{"formula": "HfN(100)/MgO(100) interface, fit 2", "xc": "r²SCAN+rVV10", "smallest cross-interface atomic separation [Å]": 2.33, "interface dipole Δ [eV]": 1.24}
{"formula": "P4/mcc TaTe4(100) on P42/mnm SnO2(110)", "xc": "r²SCAN+rVV10", "smallest cross-interface atomic separation [Å]": 2.15, "interface dipole Δ [eV]": -1.06}
{"formula": "Pm-3m VTc(110) on R-3c InF3(10-14)", "xc": "r²SCAN+rVV10", "smallest cross-interface atomic separation [Å]": 1.95, "interface dipole Δ [eV]": -2.67}
{"formula": "Fm-3m NbN(100) on P-62m Pd2Si(10-10)", "xc": "r²SCAN+rVV10", "smallest cross-interface atomic separation [Å]": 2.17, "contact potential difference Φ(film) − Φ(substrate) [eV]": -1.52}
{"formula": "Zr(10-10)/MgO(100) interface, fit 2", "xc": "r²SCAN+rVV10", "smallest cross-interface atomic separation [Å]": 2.28, "interface dipole Δ [eV]": 2.19}
{"formula": "Al(111)/BaSe3(100) interface", "xc": "r²SCAN+rVV10", "smallest cross-interface atomic separation [Å]": 2.42, "interface dipole Δ [eV]": -1.01}
{"formula": "Fm-3m YB12(100) on Fd-3m C(100)", "xc": "r²SCAN+rVV10", "smallest cross-interface atomic separation [Å]": 1.53}
{"formula": "Pt3Te4(0001)/AlN(10-10) interface", "xc": "r²SCAN+rVV10", "smallest cross-interface atomic separation [Å]": 2.81, "interface dipole Δ [eV]": -0.0868}
{"formula": "Ni3Se2(10-11)/ZnSb2O6(100) interface", "xc": "r²SCAN+rVV10", "smallest cross-interface atomic separation [Å]": 1.88, "interface dipole Δ [eV]": -1.79}
{"formula": "P63/mmc V2AlC(10-10) on P42/mnm GeO2(100)", "xc": "r²SCAN+rVV10", "smallest cross-interface atomic separation [Å]": 1.76, "interface dipole Δ [eV]": -1.40}
{"formula": "Im-3m Mo(110) on C2/m Ga2O3(100)", "xc": "r²SCAN+rVV10", "smallest cross-interface atomic separation [Å]": 2.29, "interface dipole Δ [eV]": 0.716}
{"formula": "Hf2S(0001)/SrTe(100) interface, fit 2", "xc": "r²SCAN+rVV10", "smallest cross-interface atomic separation [Å]": 2.95, "interface dipole Δ [eV]": 2.01}
{"formula": "Ni3Sn4(100)/BeO(10-10) interface", "xc": "r²SCAN+rVV10", "smallest cross-interface atomic separation [Å]": 1.93, "interface dipole Δ [eV]": 0.718}
{"formula": "Mo2C(010)/cubic C(110) interface, fit 2", "xc": "r²SCAN+rVV10", "smallest cross-interface atomic separation [Å]": 1.60}
{"formula": "P-31m SrSb2O6(10-11) on Fd-3m C(110)", "xc": "r²SCAN+rVV10", "smallest cross-interface atomic separation [Å]": 1.37}
{"formula": "YB12(100)/SrO(100) interface", "xc": "r²SCAN+rVV10", "smallest cross-interface atomic separation [Å]": 1.52, "interface dipole Δ [eV]": 4.25}